Computed values

1. single tungsten adatom on Ta(110) whose surface layer is a quarter In: transition-state theory on r²SCAN+rVV10 (remark: not checked against measurements; a lower route may have been missed; probably depends on the cell's size; the added element's arrangement is assumed) site-to-site jump frequency per path along the easiest direction at 25 °C 3.4e-16 s⁻¹, site-to-site jump frequency per path along the easiest direction at 100 °C 1.4e-10 s⁻¹, site-to-site jump frequency per path along the easiest direction at 250 °C 0.00033 s⁻¹, site-to-site jump frequency per path along the easiest direction at 400 °C 1.2 s⁻¹
2. one oxygen atom introduced into the amorphous W2N structure, in one cell, at the highest saddle of the easiest endless path, with nearby atoms W 1.96, W 2.03, W 2.05 Å away: DFT (r2SCAN) (remark: a learned potential made the glass) Bader charge QB of oxygen -1.14 e, approximate partial atomic volume of oxygen 4.7 Å^3, max. host atom displacement (W moves most) 0.52 Å